Calculated properties

mBEEF run on PtTe (space group P4_2/mmc), (101)-oriented surface, slab thickness = 3.4 Å (remark: doubtful) finished: density of states within about 0.2 eV of the Fermi energy = 0.786 states/eV per atom